Simulation summary

At the HSE06 on r²SCAN geometries level, an O atom (bonded to 1 In, 1 Ga and 1 Zn; 2.69 Å from the defect) at interstitial H (charge -1; as a hydroxyl; nearest metals Zn at 2.4 Å, Zn at 2.4 Å, Zn at 2.5 Å, Zn at 2.5 Å and Ga at 2.6 Å) in low-density non-crystalline InGaZnO4 (mass density 4.75 g/cm³) (remark: such values missed their lab check; a learned potential made the glass; it may ionize in a larger cell; metals trap two of the electrons, and in HSE06 such forms are almost never as stable as charge +1) shows a C_Q(¹⁷O) of 3.77 MHz.
According to HSE06 on r²SCAN geometries, an O atom (bonded to 1 In, 1 Ga and 2 Zn at 1.87 to 2.60 Å) in In-Ga-Zn oxide (amorphous, 1:1:2 metal atomic ratio) (sample 2, generated by quenching, no defect introduced) (remark: such values missed their lab check; a learned potential made the glass) has a C_Q(¹⁷O) of 2.60 MHz.